{"compound": "InGaZnO4 in the amorphous phase", "system": "Zn atom (neighbours O at 1.96, 2.12 and 2.15 Å; H at 1.78 Å; nearest metal Zn at 2.51 Å; 1.56 Å from the defect) at an O vacancy holding one H (charge -1; as H on metal; the missing O was bonded to 1 Ga and 3 Zn; nearest metals Zn at 1.6 Å, Zn at 1.8 Å, Ga at 1.9 Å, Zn at 2.0 Å and In at 3.4 Å)", "method": "LAK ΔSCF on r2SCAN geometries", "remark": "not checked against measurements; a learned potential made the glass; metals trap two of the electrons, and in HSE06 such forms are almost never as stable as charge +1; without the cell's charged background, about 0.2 eV higher per unit of positive charge", "Zn 2p XPS binding energy shift vs. the mean over Zn atoms in the defect-free film [eV]": -0.03}
{"compound": "amorphous In-Zn oxide (In:Zn = 1:5)", "system": "Zn atom (with a share of the trapped electrons; neighbours O at 1.97, 2.04 and 2.10 Å; nearest metal Zn at 2.58 Å; 1.64 Å from the defect) at an O vacancy with one H 2.2 Å away (charge -1; as H on metal; the missing O was bonded to 4 Zn; the metals nearest to the vacant site are Zn at 1.6 Å, Zn at 1.6 Å, Zn at 1.9 Å, Zn at 2.3 Å and Zn at 3.4 Å)", "method": "r2SCAN ΔSCF", "remark": "not checked against measurements; a learned potential made the glass; it may ionize in a larger cell; metals trap two of the electrons, and in HSE06 such forms are almost never as stable as charge +1; without the cell's charged background, about 0.2 eV higher per unit of positive charge", "Zn 2p XPS binding energy shift vs. the mean over Zn atoms in the defect-free film [eV]": -0.09}
{"compound": "amorphous In-Zn oxide (In:Zn = 1:2)", "system": "Zn atom (neighbours O at 1.85, 1.90 and 1.91 Å; nearest metal Zn at 3.03 Å), defect-free, quenched sample 7", "method": "LAK ΔSCF on r2SCAN geometries", "remark": "not checked against measurements; a learned potential made the glass", "Zn 2p XPS binding energy shift vs. the mean over Zn atoms in the defect-free film [eV]": 0.41}